{"formula": "Nb4NiPt", "sg": "No. 10", "xc": "MACE-MPA-0 (machine-learned potential)", "energy of mixing from Nb2Pt and Nb2Ni in the Fmmm structure [meV/atom]": -13.34}